At the RPBE-D3//r2SCAN+rVV10 level, SiCl4 on F-functionalized α-cristobalite SiO2(101) (4.9 F per nm²) (non-dissociative adsorption, θ = 0.61 nm⁻²) (remark: not checked against measurements) shows an adsorption energy (negative if bound) of -0.33 eV.